Simulation summary

compound & space group & system & functional & formation energy [eV per atom] \\
\hline
NiMg$_2$CuO$_4$ & Imma & - & DFT-HSE06 & -1.91 \\
TiO(NO$_3$)$_2$ (titanium oxynitrate) & Pnma & - & r2SCAN+rVV10 & -1.17 \\
Pd$_3$Sc & Fm$\bar{3}$m & - & r2SCAN+rVV10 & -0.71 \\
AlCO4 & P-1 & - & r2SCAN+rVV10 & -2.06 \\
LiBi2 & C2/m & - & r2SCAN+rVV10 & -0.16 \\
chalcopyrite magnesium germanium diarsenide & - & - & r2SCAN+rVV10 & -0.34 \\
CoRhSbAs3 & P21/c & no spin & r2SCAN+rVV10 & -0.38 \\
Au$_2$Ta$_2$Ge & P2$_1$/m & - & DFT-r2SCAN & -0.19 \\